With PET-MAD-S 1.6 (machine-learned potential), we obtain for hexagonal Mo₃TiN₄ (P-6m2) (under biaxial strain of +2% in the (11-20) plane) an atomic volume of 10.2 Å³/atom.
Calculations on hexagonal NbYN₂S (P-6m2) (-0.5% strain applied along the [0001] axis) with MACE-MPA-0 (machine-learned potential) (remark: without LO-TO splitting) yield an ω_max(Γ) of 687 cm-1.
With PBEsol, we obtain for monoclinic Sn₄S₂TeSe (Pm) (at 1.5 GPa) an atomic volume of 25.4 Å³/atom.
With PET-OMat-S (machine-learned potential), we obtain for Ni4Al3In (Im-3m) a min. optical phonon freq. at Γ (imag. as negative) of 83.77 cm-1.
Calculations on monoclinic Sn₃Ag₁₁NiSb (Pm) (under biaxial strain of -1% in the (100) plane) with MACE-MPA-0 (machine-learned potential) yield an atomic volume of 18.9 Å³/atom.
Calculations on trigonal Ga₂InSb₃ (P3m1) with RPBE yield a formation energy per atom of -0.16 eV per atom.
With PBE+D3(BJ), we obtain for AsSbSe2Te (R3m) (remark: without LO-TO splitting) an ω_max(Γ) of 209 cm-1.
With r2SCAN+rVV10, we obtain for NiGeSe2 (P4mm) a calculated bandgap of 0.00 eV.
With PBEsol, we obtain for ScYN2 (P4/mmm) an atomic volume of 12.8 Å³/atom.
With r²SCAN, we obtain for PbCdTe2 (R-3m) (+2.4% uniaxial strain along [0001]) (remark: doubtful: the gap is so narrow that the bands may be crossed or inverted) a calculated lowest direct bandgap of 1.405 eV.
With r2SCAN+D3(BJ), we obtain for trigonal GaB₂N₂P (P3m1) an atomic volume of 9.4 Å³/atom.
With LDA, we obtain for monoclinic Hg₅CdS₆ (C2) (remark: doubtful: it relaxed to a cell whose proportions differ from the given one's by over 8%) an atomic volume of 20.9 Å³/atom.
With PBEsol, we obtain for Co2Te3O8 (C2/c) an atomic volume of 13.9 Å³/atom.
Calculations on monoclinic Hf₄SSe₆Te (Pm) (under biaxial strain of +1.2% in the (001) plane) with PBE+D3(BJ) yield a d_max from S to its first coordination shell of 2.552 angstrom and a strain along the (001) plane normal of -0.513 %.
With PBE, we obtain for bcc ruthenium an electronic density of states near the Fermi level (within about 0.2 eV) of 2.026 states/eV per atom and a Fermi-surface average of vF of 3.597 10⁵ m/s.
With r2SCAN+D3(BJ), we obtain for monoclinic Al₈Se₅S₃ (Cm) a mass per unit volume of 3.092 g cm⁻³, a mean NN distance of 2.365 angstrom, a lattice constant a of 33.15 angstrom, a lattice constant b of 3.671 angstrom, a unit cell dimension c of 6.351 angstrom and an interaxial angle β in the conventional cell of 100.8 degrees.
With PBEsol, we obtain for CsSbP2O8 (P-3) (+1.6% uniaxial strain along [0001]) (remark: without LO-TO splitting) an ω_max(Γ) of 1218 cm-1.
Calculations on Sn3SiO8 (P2/m) (at 10 GPa) with vdW-DF-C09 yield a harmonic average of the effective mass of holes over crystal directions of 1.572 m_0.
Calculations on tetradymite-type Sb2SeTe2 (R-3m) (+3% biaxial strain in the (0001) plane) with MACE-MPA-0+D3(BJ) (machine-learned potential) yield a total energy per atom referenced to zero strain of 8.407 meV atom⁻¹ and an average in-plane normal stress (+ tensile, − compressive) of 1.487 GPa.
Calculations on tetragonal Sn₂GeSi (P-4m2) with MACE-MPA-0 (machine-learned potential) (remark: without LO-TO splitting) yield an ω_max(Γ) of 295 cm-1.
Calculations on berlinite (aluminium phosphate) (-1.5% strain applied along the [11-20] axis) with HSE06@PBE yield a calculated bandgap of 7.64 eV. Experimentally, unstrained AlPO4 (phase not stated) has an optical gap of 8.1 eV.
With SevenNet-0 (machine-learned potential), we obtain for Pt8Bi2Te (P4/mmm) (remark: without LO-TO splitting) an ω_max(Γ) of 156 cm-1.
Calculations on tetragonal Cu₂Au (I4/mmm) (-0.5% strain applied along the [110] axis) with PET-MAD-S 1.6 (machine-learned potential) yield an atomic volume of 13.5 Å³/atom.
Calculations on orthorhombic MoW (Cmmm) with SCAN yield an electronic density of states near the Fermi level (within about 0.2 eV) of 0.473 states/eV per atom and a Fermi-surface average of vF of 8.424 10⁵ m/s.
Calculations on a two-dimensional crystal of CdSnTe₂ with PBEsol (remark: doubtful) yield an IP of 5.04 eV.
With MACE-MPA-0 (machine-learned potential), we obtain for orthorhombic Hf₂LuCsO₆ (Pmm2) (remark: without LO-TO splitting) an ω_max(Γ) of 700 cm-1.
Calculations on orthorhombic Ru₂SrCaO₆ (Amm2) with LDA yield an electronic density of states near the Fermi level (within about 0.2 eV) of 0.678 states/eV per atom and a largest on-site spin moment of 0.000 Bohr magnetons.
Calculations on Mn2PBr (Cm) (-2% uniaxial strain along [100]) with PBE yield an atomic volume of 19.7 Å³/atom.
With MS2, we obtain for CuPt-type GaInP₂ an atomic volume of 23.1 Å³/atom.
Calculations on hexagonal ReMoS₄ (P-6m2) with r2SCAN+D3(BJ) yield an electronic density of states near the Fermi level (within about 0.2 eV) of 0.590 states/eV per atom.
Calculations on rhombohedral Ti₃HfC₃N (R3m) (under biaxial strain of -1.5% in the (0001) plane) with GFN1-xTB (tight binding) yield an atomic volume of 9.9 Å³/atom.
With vdW-DF-cx, we obtain for tetragonal Cd₂Mg₃O₅ (I4/mmm) (under biaxial strain of +2.4% in the (100) plane) an electron effective mass of 0.20 m_0.